Simulation summary

compound	space group	system	theory	remark	lowest principal value of the elastic dipole (positive if it expands the crystal) (charge +1, Fermi level at the valence band top) [eV]	middle principal value of the elastic dipole (positive if it expands the crystal) (charge +1, Fermi level at the valence band top) [eV]	highest principal value of the elastic dipole (positive if it expands the crystal) (charge +1, Fermi level at the valence band top) [eV]
4H-SiC	P6_3mc	oxygen substituting for carbon neighboring boron substituting for carbon (OC–BC), in its lowest form at each charge	hybrid DFT (HSE06)	not checked against measurements	4.3	5.0	6.9